r2SCAN run on Ca24FeRu5O36 [P-3] (remark: the magnetic order is undecided) finished: net magnetization = 0.00 μB per atom
r2SCAN run on NdSc₃Zr₄O₁₄ [R3̄m] (remark: 4f moments left out) finished: net magnetization = 0.00 μB per atom
r2SCAN run on huntite-type SmAl₃(BO₃)₄ (remark: 4f moments left out) finished: net magnetization = 0.00 μB per atom
r2SCAN run on TiSn2 [Fddd] finished: net magnetization = 0.00 μB per atom